At the RPBE-D3//r²SCAN+rVV10 level, H atom adsorbed on bare AlN(10-10) (surface coverage 1.08 /nm²) (remark: not checked against measurements) shows an adsorption energy E_ads (negative = exothermic) of -2.48 eV and an adsorption energy using one-half the total energy of free H2 as the zero of -0.20 eV.
According to B2GP-PLYP-D3(BJ)//ωB97X-D3(BJ), the gas-phase dissociative electron attachment e⁻ + TiCl4(AsH3) → TiCl4⁻ + AsH3 (remark: not checked against measurements) has a thermodynamic energy threshold E_thr at 0 K of -2.48 eV.
According to GGA-PBEsol, rutile TiO2 with 2 Al for Ti and 1 O vacancy in 16 formula units (lowest arrangement found, (100) film at +1% biaxial strain, space group P1, the ideal rutile cell's axes) (remark: the same calculation in r2SCAN+rVV10 missed its lab check; the rutile cell can't hold a distortion that may lower it; the cell is polar, so this may be a frozen ferroelectric's response; r2SCAN+rVV10 missed a lab check of how strain shifts anatase's soft mode; undoped rutile TiO2 comes out much too soft) has a soft-mode frequency along the a axis of 81 cm^-1, a soft TO mode frequency for E ∥ b of 81 cm^-1, a frequency of the soft mode polarized along c of 104 cm^-1, a relative contribution of the soft mode to the lattice dielectric constant along a of 0.34, a soft-mode fraction of the ionic dielectric tensor component ε_ion,bb of 0.45 and a soft-mode fraction of the ionic dielectric constant along c of 0.27.
According to r²SCAN+rVV10, the reaction O-Zr(C5H5)(NMe2)2* + O → O-Zr(C5H5)(NMe2)(NMeCH2)* + OH (hydrogen abstraction by a radical; following O-H* + ZrCp(NMe2)3 → O-Zr(C5H5)(NMe2)2* + HNMe2; the grafted Zr is bonded to two O of the surface) on hydroxylated m-ZrO2(-111) with 4.5 bridging OH groups per nm² (1.33 nm² supercell) (remark: not checked against measurements) has a reaction energy ΔE, separated reactants → separated products of -1.03 eV.
According to r²SCAN, a pair made of an Al monovacancy and a N-for-O substitution in θ-Al2O3 (C2/m) (charge +3, at a 3-fold site of O, Cs symmetry, local vibrational mode: the highest of 2) (remark: its lab check passed, but had no case like this) has a harmonic wavenumber shift Δν for ¹⁵N-for-¹⁴N substitution at the defect's nitrogen atom of -26.9 cm^-1.
According to PBEsol on r²SCAN+rVV10 geometries, substitutional Hf_Zr defect at the (100) 180° domain wall of Pca2_1 Hf0.5Zr0.5O2 (with the tetragonal pattern reversed and the polar layers in register, cations ordered in planes that alternate along c, charge 0, defect at (0.5, 0, 0.5) of the non-polar parent's cell, one defect per 51 Å² of wall) (remark: not checked against measurements) has a defect–domain-wall binding energy (positive = attractive) of 0.003 eV and an absolute difference in defect energy between the two domains of 0.002 eV.
According to GGA-PBEsol, rutile-type TiO2 with 3 Sn substituted for Ti per 8 formula units (one quasi-random cell, stress-free, space group C2, the ideal rutile cell's axes a ≤ b, single domain at 0 K and fixed strain) (remark: the same calculation in r2SCAN+rVV10 missed its lab check; functionals give different space groups; the cell is polar, so this may be a frozen ferroelectric's response; undoped rutile TiO2 comes out much too soft) has a mean static dielectric constant ε0 of 49.3, a static dielectric tensor component εaa of 50.3, a static dielectric tensor component εbb of 50.3 and a static εr along c of 47.4.
At the HISS level, a vacancy of In in bixbyite In2O3 (Ia-3) (on the In site with 6 O neighbours at a mean 2.19 Å, net spin 3 μB at charge +2 and 2 μB at charge +1) (remark: the same atoms are lower as another defect; the spin is unsure; the host also self-traps holes; such barriers missed their lab check, and real ones can be far lower) shows a classical activation energy for hole capture at charge +1, from the CC diagram of 0.00 eV and a Marcus-theory energy barrier to hole capture, initial charge +1 of 0.00 eV.
At the DD-PBE0 level, the F_O defect in a-In-Ga-Zn-O with a cation ratio of In:Ga:Zn = 1:3:2 (remark: a learned potential made the glass; not checked against measurements) shows a site-to-site spread (1σ) in the reaction energy of filling V_O from ½F2 (empty q = 0, filled q = +1, EF at the CBM) of 0.30 eV and a site-to-site spread (1σ) in the reaction energy of filling V_O from ½F2 (empty q = +2, filled q = +1, EF at the CBM) of 0.70 eV.
According to r²SCAN, Cl solute atom in the Σ9 (221)/[1-10] symmetric tilt GB of face-centred cubic Ir (site of lowest segregation energy, one solute atom per 0.89 nm²) has a minimum Cl-Ir distance from the solute of 2.37 angstrom, a Bader charge of solute Cl of -0.34 e and a Voronoi atomic volume of segregated Cl of 16.5 Å³.
At the r²SCAN-D4//ωB97X-D3(BJ) level, the gas-phase dissociation RuCpH(CO) → RuH(CO) + Cp (remark: not checked against measurements) shows a dissociation energy at 0 K of 3.64 eV.
According to harmonic transition-state theory on RPBE//rev-vdW-DF2, breakdown of CF3C(O)2CHC(CF3)O already adsorbed on rhodium (111) into CHC(CF3)O* and CF3C(O)O* has a log10 of the rate constant of the forward reaction in s⁻¹ at 200 °C of 13.0, a log10 of the rate constant of the forward reaction in s⁻¹ at 300 °C of 13.1, a log10 of the rate constant of the forward reaction in s⁻¹ at 400 °C of 13.1 and a log10 kb (s⁻¹ per site, unit coverages) at 300 °C of -1.6.
At the LAK + a wind-force scattering model level, the jump of one matrix lutetium atom into an adjacent vacant lutetium site in LuSi (Cmcm) (jump vector (-0.5, 0.22, -0.5) in fractional coordinates, jump length 3.58 Å) (remark: the same calculation in r2SCAN missed its lab check; its sign is often wrong in transition metals) shows a wind effective valence times resistivity, K, with the current parallel to the atomic jump (negative sign for a wind force along the electron flow) of -177 μΩ cm.
According to ωB97M-V/SMD//B3LYP-D4, the fifth intermediate in the aqueous cleavage of the Si-N bond of Si(NH2)2(OH)-NHSiH3 (a cluster model of silicon nitride) by water (helped by H3PO4) (3 further explicit waters, etchant at 1 mol/L, associative path; at this point: adduct) has a WBI of the Si–N bond to the leaving group of 0.80, a central Si atomic charge (IAO) of 1.79 e and a leaving-nitrogen IAO charge of -1.18 e.
At the r²SCAN ΔSCF on r²SCAN+rVV10 geometries level, a Cl atom (in Cl3Hf; bonded to Hf, and to Mo of the surface) of the adsorbed product of the step HfCl4 → HfCl3* + Cl* on Mo(110) slab with a p(2×1) array of O adatoms in threefold-coordinated hollows (½ monolayer) (at a coverage of 0.89/nm²) (remark: its lab check passed, but had no case like this; the product may have lower forms) shows a Cl 2p3/2 core-level binding energy (CLBE, Fermi-level reference, aligned to one measured peak) of 199.13 eV.
At the r²SCAN level, Li on Zn's site next to interstitial H in wurtzite ZnO (P63mc) (in its lowest form at each charge) (remark: not checked against measurements) shows an algebraically smallest eigenvalue of Pij, the elastic dipole tensor, in the 0 charge state (positive if the crystal expands) of 1.6 eV, an intermediate eigenvalue of the elastic dipole tensor in charge state 0 (positive for lattice expansion) of 1.6 eV and a P1 in the 0 charge state (elastic dipole principal values ordered P1 ≥ P2 ≥ P3, positive for dilatation of the crystal) of 2.1 eV.